Calculated properties

When the CHC(C)O adsorbate on Ir(100) is calculated with optB88-vdW//rev-vdW-DF2 (remark: the same calculation in rev-vdW-DF2 missed its lab check), the formation energy (against CH4(g), H2O(g) and H2(g)) is 3.55 eV.

We ran r2SCAN+rVV10 on the band of the antisymmetric La-O stretch of O bonded to Hf and three La (one mode per cell) at the reacting site after the step O-H* + O-HfCl3* → (O)2HfCl2* + HCl (earlier: HfCl4 binds at O-H and loses Cl as HCl) on (0001)-oriented hexagonal La₂O₃ with a hydroxylated surface (OH coverage: 10.0 nm⁻²) (1.2 nm² cell) (remark: one of several forms of this termination; the product may have lower forms) and found that its mean length of the stretching bonds is 2.439 Å, its Cartesian force constant between the bond's two atoms (along the bond) is 2.2 eV/Å² and its share of the named motion in the band is 50 %.

We ran HISS on an O vacancy near the interface of amorphous HfO2 on amorphous SiO2 (1.4 Å into the amorphous SiO2 from interface 2, total charge +1, reaction: H in the O vacancy → the vacancy + H on a nearby anion) (remark: one path at one site in one model; an end point may not be fully relaxed; may include a change elsewhere in the stack; more than one step, with one saddle converged; not checked against measurements) and found that its reverse barrier is 2.39 eV.

We ran HSE06 on silicon at the yttrium position adjacent to calcium at the yttrium position (SiY–CaY) in cubic yttria (charge -1, spin 1/2, on the Y site with 6 O at a mean 2.28 Å and the Y site with 6 O at a mean 2.28 Å, about C1 symmetry, nucleus: O with 4 Y at 2.21 to 2.30 Å, 4.18 Å from the atom with the most spin) (remark: this charge is never the stable one; the sign means little, as η is near 1) and found that its quadrupole coupling eQVzz/h of ¹⁷O is 0.81 MHz and its field-gradient asymmetry η is 0.96.

We ran LDA on a rutile TiO₂/GeO₂ (101) superlattice (1 and 3 cation planes in turn, stress-free, space group P21/c, the ideal rutile cell's axes) (remark: the same calculation in r2SCAN+rVV10 missed its lab check; undoped rutile TiO2 comes out much too soft) and found that its soft-mode frequency along a is 63 cm-1, its soft-mode frequency along b is 60 cm-1, its soft-mode frequency along c is 63 cm-1, its soft-mode share of the ionic permittivity along a is 0.78, its soft-mode share of the ionic permittivity along b is 0.84 and its soft-mode share of the ionic permittivity along c is 0.54.

When the gas-phase protolysis MoH3Cl + H2 → MoH4 + HCl is calculated with PW6B95-D3(BJ)//ωB97X-D3(BJ) (remark: the same calculation in ωB97M-V missed its lab check on transition metals' reaction enthalpies), the reaction enthalpy at 298 K is 150.6 kJ/mol.

When the elementary step RuOF₄* → RuOF₃* + F* on Zn-covered Ru(0001) with 15.7 preadsorbed Zn atoms per nm² (1.02 nm² cell) is calculated with r2SCAN+rVV10//rev-vdW-DF2 (remark: the same calculation in rev-vdW-DF2 missed its lab check on clean surfaces' barriers; the barrier may be far too high, as the path may not begin at the reactant's lowest pose; it binds differently on the clean surface), the energy of the transition state less that on the clean surface, both relative to the gas is 1.61 eV.

We ran LAK on r2SCAN geometries on an O atom (bonded to 1 In and 2 Ga; 3.67 Å from the defect) at interstitial H (charge +1; as a hydroxyl; nearest metals Ga at 2.3 Å, Ga at 2.5 Å, Ga at 2.6 Å, Ga at 2.7 Å and Ga at 2.9 Å) in amorphous In-Ga oxide (In:Ga = 1:5) (remark: such values missed their lab check; a learned potential made the glass; the sign means little, as η is near 1) and found that its quadrupole coupling C_Q of ¹⁷O is -5.36 MHz.

When Si-site Al at the commensurate tetragonal WSi₂(110)/TiN(111) heterointerface, N-terminated on the TiN side (one solute atom per 0.71 nm², matched at 4:9 surface cells, rotated by 0.2°, TiN strained by 1.2% and 0.4%) is calculated with r²SCAN (remark: not checked against measurements; an idealized interface, with no sites tried inside the TiN; may not be fully relaxed; the fracture surfaces are metastable), the free-surface segregation energy from a substitutional site in bulk WSi2 (negative if bound) (solute on the TiN fracture surface) is -0.63 eV.

When the nitrogen vacancy adjacent to yttrium at the aluminum position (VN–YAl) in wurtzite aluminum nitride (charge +3, atom: Al with 4 N at 1.83 to 2.10 Å and 3 Al at 2.60 Å, 2.7 Å from the defect) is calculated with HSE06 ΔSCF on r2SCAN geometries (remark: such values missed their lab check, which had only other elements), the core-level Al 2p binding-energy shift (relative to the perfect crystal) is 1.77 eV.

We ran GGA-PBEsol on the band of the antisymmetric C-H stretch of CH2 bonded to two C (one mode per cell) at the reacting site after the step Ru(chd)(CO)3 → Ru(chd)(CO)2* + CO (chd = 1,3-cyclohexadiene) on hydroxylated α-Al₂O₃(0001) surface with 15.3 bridging OH groups per nm² (1.4 nm² cell) (remark: the product may have lower forms) and found that its mean length of the stretching bonds is 1.104 Å.

We ran r2SCAN ΔSCF on r2SCAN+rVV10 geometries on an O atom (in HO4Ru; bonded to H and Ru; accepting an H bond from O) of reacted RuO4 (turned into HO4Ru (with H from the slab, on Ge)) on Ge(100)-(2×1), with one OH and one H on each dimer, and every OH on the same side of the row (coverage 0.78 per nm²) (remark: not checked against measurements; other products may be lower) and found that its core-level O 1s binding-energy shift (relative to O bonded to Ru in gaseous RuO4) is -3.43 eV, its initial-state part of the O 1s shift (relative to O bonded to Ru in gaseous RuO4) is -2.41 eV and its final-state (screening) part of the O 1s shift (relative to O bonded to Ru in gaseous RuO4) is -1.02 eV.

When cleavage through a sheet of interstitial C in the (111) plane of Rh [Fm-3m] (4.0 C per nm² or 1 per 4 primitive cells of the plane, neutral cell, cut between atomic planes 2.19 Å apart, with C on the relaxed surface after cleaving) is calculated with r²SCAN (remark: r2SCAN probably overstates the clean faces' magnetism), the Bader charge of C is -0.37 e, the shortest C-Rh distance is 1.884 Å and the height of C above the outermost host atom is 1.00 Å.

We ran GGA-PBEsol on the band of the bend of CH bonded to two C and Hf (the 2nd highest in wavenumber of 6 such; one mode per cell) at the reacting site after the step O-H* + (O)2Hf(C5H5)(NMe2)* → (O)3Hf(C5H5)* + HNMe2 (earlier: HfCp(NMe2)3 binds at O-H and loses NMe2 as HNMe2, then the grafted group loses NMe2 as HNMe2 to another O-H) on amorphous SiO₂ with 4.1 OH/nm² (1.5 nm² cell) (remark: not checked against measurements; one small patch, and a learned potential made the glass; the product may have lower forms) and found that its infrared intensity (per cell, field normal to the surface) is 0.1 km/mol.

We ran HSE06 on r2SCAN geometries on interstitial Ag in organosilicate glass (SiCOH) with a CH3/Si ratio of 2/3 (mean over cells' lowest sites) (remark: not checked against measurements; the glass is a bond-switching model) and found that its transition level above valence band (+1/0) is 4.30 eV and its transition level above valence band (0/-1) is 5.40 eV.

When phosphorus at the silicon position adjacent to hafnium at the silicon position (PSi–HfSi) in beta-silicon nitride [P6₃/m] (charge +1) is calculated with r²SCAN, the Bader charge of N (one atom 0.9 Å from the defect's centre) is -2.10 e, the Bader charge of N (one atom 2.2 Å from the defect's centre) is -2.11 e, the Bader charge of N (mean over 2 atoms 2.4 Å from the defect's centre) is -2.24 e, the Bader charge of Si (one atom 2.6 Å from the defect's centre) is 3.09 e, the Bader charge of N (one atom 3.0 Å from the defect's centre) is -2.26 e and the Bader charge of N (mean over 2 atoms 3.1 Å from the defect's centre) is -2.11 e.

We ran rev-vdW-DF2 on an ordered monolayer of the phosphonic acid C4H11O3P (R-PO(OH)2 → RPO3* + H2, R = butyl) on pristine RuAl(110) (3.99 molecules per nm², 1 per cell) (remark: this kind of calculation missed its lab check; r2SCAN+rVV10's magnetism here may be an artefact; such changes were mostly too negative) and found that its change in work function on coating is -1.35 eV.

We ran r2SCAN on HSE06 geometries on scandium at the hafnium position adjacent to lanthanum at the hafnium position (ScHf–LaHf) in baddeleyite-type hafnia (charge -1, spin 1/2, about C1 symmetry, nucleus: Hf with 7 O at 2.05 to 2.22 Å, 3.05 Å from the atom with the most spin) (remark: this charge is never the stable one; the isotropic part lacks core polarization) and found that its isotropic ¹⁷⁷Hf hyperfine coupling a is -8.60 MHz and its axial ¹⁷⁷Hf hyperfine coupling b (A∥ = a + 2b) is -0.42 MHz.

We ran DD-r2SCAN on magnesium at the scandium position (MgSc) in cubic scandia (on the Sc site with 6 O neighbours at a mean 2.12 Å, net spin 2 μB at charge +1 and 1 μB at charge 0) (remark: the same atoms are lower as another defect; the host itself traps this carrier about as well) and found that its transition level above valence band (+1/0) is 1.06 eV and its transition level below conduction band (+1/0) is 5.65 eV.

We ran harmonic transition-state theory on r2SCAN+rVV10//rev-vdW-DF2 on the reaction Ti(N(CH3)2)2(Cp)* → Ti(N(CH3)2)(Cp)* + N(CH3)2* on Si/Ti-terminated C54-TiSi2(131) (axes a < b < c) (remark: the same calculation in rev-vdW-DF2 missed its lab check on barriers; no saddle was found on the path) and found that its log10 of the forward rate constant in s⁻¹ (200 °C) is 12.6, its log10 of the forward rate constant in s⁻¹ (300 °C) is 13.0, its log10 of the forward rate constant in s⁻¹ (400 °C) is 13.1 and its log10 of the backward rate constant in s⁻¹ (300 °C, per site at unit coverages) is 6.3.

We ran rev-vdW-DF2 on the Si₃H₈ adsorbate on a tetragonal MoSi₂(112) slab with Si termination and a pre-existing Cl adlayer of 8.1 atoms nm⁻² (1.24 nm² cell) (remark: this method missed its lab check on clean surfaces; the surface itself rearranges; the layer has a lower arrangement that the search missed; may include a further rebuilding of the surface) and found that its adsorption energy (negative if bound) is -0.49 eV and its change in adsorption energy from the clean surface (positive if weaker) is 0.06 eV.

When the reaction Cu(acac)2(g) + O3(g) → Cu(s) + Hacac(g) + CH3C(O)CHO(g) + CH2CO(g) + O2(g) (Hacac: acetylacetone (enol), acac: acetylacetonate) is calculated with rev-vdW-DF2 (remark: this method missed its lab check, putting depositions too far uphill), the electronic reaction energy is -1.44 eV, the reaction free energy with each gas at 1 bar (200 °C) is -3.30 eV, the reaction free energy with each gas at 1 bar (300 °C) is -3.65 eV and the reaction free energy with each gas at 1 bar (400 °C) is -3.99 eV.

When V_Si near the interface of SiO₂ on the 4H polytype of SiC, (11̄00) face (3.7 Å into the 4H-SiC from interface 1, at a site bonded to 4 C) is calculated with HISS (remark: one site in one model; shallow levels aren't counted; the defect moves or rebonds away from this site), the stable charge with the Fermi level at the VBM of 4H-SiC is 2 e and the stable charge with the Fermi level at the CBM of 4H-SiC is -3 e.

We ran r2SCAN+rVV10 on the reaction Si-N + H2 → Si-H + H-N of one molecule with one Si-N bond in Si₄O₅N₂ in non-crystalline form (at one 1.73 Å bond picked as typical, with the attacked Si bonded to 2 O and 2 N, and the leaving N to 3 Si at angles of 131° and 131° to the bond, in the product) (remark: a learned potential made the glass; the attacked bond doesn't fully break) and found that its distance from the attacked Si to the leaving N is 1.95 Å, its distance from the attacked Si to the molecule's attacking H is 1.53 Å, its distance from the molecule's attacking H to the transferred H is 3.25 Å and its distance from the leaving N to the transferred H is 1.02 Å.

We ran optB88-vdW on rev-vdW-DF2 geometries on an ordered monolayer of the phosphonic acid C6H7O3P (R-PO(OH)2 → RPO3* + H2, R = phenyl) on bare Al(111) substrate (remark: not checked against measurements; a thicker slab binds a little more weakly; a small difference, which magnifies errors; at one density or more, the molecules pull a cation off the surface, and may etch it) and found that its reaction energy per added molecule (on going from 4.15 to 4.84 per nm², negative if favourable) is -10.4 eV.

When an O atom (neighbours Zn at 2.04 Å (which has 4 O), In at 2.07 Å (6 O), In at 2.24 Å (5 O), In at 2.29 Å (5 O); 2.71 Å from the defect) at an O vacancy (charge 0; the missing O was bonded to 3 In; nearest metals In at 1.3 Å, In at 1.9 Å, In at 2.6 Å, In at 3.6 Å and Zn at 3.8 Å) in amorphous mixed oxide of indium, gallium and zinc in the atomic proportions 3:1:2 (1 eV broadening, energy scale calibrated to ZnO's measured peak) is calculated with r2SCAN with half a core hole (remark: not checked against measurements; a learned potential made the glass), the peak cross-section of the O K-edge absorption (1st of 3 peaks) is 0.92 Mb, the peak cross-section of the O K-edge absorption (2nd of 3 peaks) is 1.02 Mb and the peak cross-section of the O K-edge absorption (3rd of 3 peaks) is 0.52 Mb.

We ran binary-encounter-Bethe (BEB) theory on G0W0 levels//ωB97X-D3(BJ) on gaseous AlCpCl (name: chloro(cyclopentadienyl)aluminium) (remark: not checked against measurements) and found that its total electron-impact ionization cross section at 50 eV is 18.0 Å², its total electron-impact ionization cross section at 70 eV is 18.5 Å², its total electron-impact ionization cross section at 100 eV is 17.6 Å², its total electron-impact ionization cross section at 200 eV is 13.5 Å², its total electron-impact ionization cross section at 500 eV is 7.71 Å² and its total electron-impact ionization cross section at 1000 eV is 4.62 Å².

When atomic Ta adsorbed on Al-terminated Al3Ta(110) precovered with 9.3 C per nm² (1.4 nm² cell) is calculated with rev-vdW-DF2 (remark: the surface itself rearranges; the layer rearranges into a lower form than its reference; the layer has a lower arrangement that the search missed; the search may have missed a lower arrangement of the layer; may include a further rebuilding of the surface), the work function change on adsorption is 0.01 eV and the highest harmonic wavenumber of the adsorbate is 164 cm-1.

When an O atom (bonded to 4 In; 3.43 Å from the defect) at interstitial H (charge +1; as a hydroxyl; nearest metals In at 2.4 Å, In at 2.6 Å, Zn at 2.8 Å, In at 2.8 Å and In at 2.8 Å) in amorphous In-Zn-O with In:Zn = 5:1 is calculated with LAK on r2SCAN geometries (remark: such values missed their lab check; a learned potential made the glass), the quadrupole coupling C_Q of ¹⁷O is 3.10 MHz.

We ran ωB97M-V//ωB97X-D3(BJ) on the product complex of the gas-phase protolysis PtF6 + CH3SH → Pt(CH3S)F5 + HF (triplet) (remark: not checked against measurements; strong spin-orbit coupling is left out) and found that its enthalpy at 298 K relative to the separated reactants is -315.0 kJ/mol.

We ran ωB97M-V/SMD//B3LYP-D4 with 12 explicit outer waters on the aqueous equilibrium [La(H2O)9]³⁺ + Br⁻ ⇌ [LaBr(H2O)7]²⁺ + 2 H2O (remark: this method missed its lab check; the method's mean absolute error on like measurements is 2.5 log units; a species often fell apart among outer waters) and found that its log10 of the binding constant at 25 °C is -4.2 and its standard Gibbs energy of reaction at 25 °C is 24.1 kJ/mol.

When an isolated C adatom on Re(0001) is calculated with GGA-PBEsol (remark: the same calculation in r2SCAN+rVV10 missed its lab check on barriers), the hopping diffusion barrier in the easiest direction is 0.462 eV.